Calculated properties

CuTaP2 (No. 122) by r2SCAN => mass density 6.36 g/cm³, formation energy ΔE_cp relative to the most competing phases 453 meV atom⁻¹, electronic density of states at the Fermi level N(E_F) 0.15 per eV per atom
Rb7Th2Se8 (P-1) by r2SCAN+rVV10 => mass density 4.35 g/cm³, cohesion energy 3.95 eV atom⁻¹
Th3PaC4 (Fmm2) by r2SCAN => mass density 10.86 g/cm³, formation energy ΔE_cp relative to the most competing phases 17 meV atom⁻¹, cohesion energy 7.28 eV atom⁻¹, electronic density of states at the Fermi level N(E_F) 0.45 per eV per atom
In14Ag3Rh13 (No. 164) by r2SCAN => mass density 10.80 g/cm³, formation energy ΔE_cp relative to the most competing phases 21 meV atom⁻¹, cohesion energy 4.19 eV atom⁻¹, electronic density of states at the Fermi level N(E_F) 0.45 per eV per atom
Hf3MgCN3 (No. 221) by r2SCAN => mass density 11.05 g/cm³, formation energy ΔE_cp relative to the most competing phases -22 meV atom⁻¹, cohesion energy 7.04 eV atom⁻¹, electronic density of states at the Fermi level N(E_F) 0.11 per eV per atom
NiCoSiP (No. 26) by r2SCAN => mass density 6.35 g/cm³, formation energy ΔE_cp relative to the most competing phases 40 meV atom⁻¹, cohesion energy 4.83 eV atom⁻¹, electronic density of states at the Fermi level N(E_F) 0.31 per eV per atom
CdZnSn2Sb4 (I-4) by r2SCAN+rVV10 => mass density 5.73 g/cm³, formation energy ΔE_cp relative to the most competing phases 4 meV atom⁻¹, cohesion energy 2.70 eV atom⁻¹
SnGeS4 (No. 121) by r2SCAN+rVV10 => mass density 3.62 g/cm³, formation energy ΔE_cp relative to the most competing phases 71 meV atom⁻¹, cohesion energy 3.69 eV atom⁻¹
ZrYO3 (No. 5) by r2SCAN => mass density 5.48 g/cm³, formation energy ΔE_cp relative to the most competing phases 87 meV atom⁻¹, cohesion energy 7.24 eV atom⁻¹
Hf2Ta2C2AsP (Pm) by r2SCAN => mass density 12.15 g/cm³, formation energy ΔE_cp relative to the most competing phases 25 meV atom⁻¹, cohesion energy 7.26 eV atom⁻¹
Nd2SrTe4 (No. 10) by r2SCAN+rVV10 => mass density 5.48 g/cm³, formation energy ΔE_cp relative to the most competing phases 55 meV atom⁻¹
Ni5Cu2Be5Zn2 (P4mm) by r2SCAN => mass density 7.26 g/cm³, formation energy ΔE_cp relative to the most competing phases 10 meV atom⁻¹, cohesion energy 4.13 eV atom⁻¹, electronic density of states at the Fermi level N(E_F) 0.38 per eV per atom